First-principles data

formula; case; theory; remark; result
O-decorated As vacancy near the Al2O3 interface on the As-terminated GaAs(001) surface; d = 0.7 Å into GaAs, interface 1: upper As-term. GaAs(001)/Al2O3; DFT (r2SCAN); "one site in one model; the glass itself may hold the carrier; the same calculation in HSE06 missed its lab check"; +1/-1 trap level above the GaAs valence band edge 0.32 eV
V_As near the HfO2/GaAs(110) interface; IF 1, upper (110) GaAs face against HfO2, depth 3.1 Å in GaAs, NN: 4 Ga; TASK; "one site in one model; a metastable level in HSE06; the defect moves or rebonds away from this site; not converged with the cell's size; the same calculation in HSE06 missed its lab check"; -2/-3 trap level above the GaAs valence band edge 0.44 eV